Simulation summary

HfO2 (Pca21), La on Hf's site next to La on Hf's site by PBE0 (remark: the host may rearrange around La_Hf–La_Hf(+1); the host may rearrange around La_Hf(+1)) -> E_bind for (La_Hf-La_Hf)⁺¹ from La_Hf⁰ + La_Hf⁺¹ (positive if bound) 0.54 eV
Si-I, Au on a lattice site paired with an interstitial H atom by HSE -> E_bind for p-type limit, EF = Ev (positive if bound) 0.60 eV, E_bind for EF = Ev + Eg/2 (positive if bound) 1.16 eV, E_bind for n-type limit, EF = Ec (positive if bound) 1.23 eV, E_bind for neutral defects (positive if bound) 1.54 eV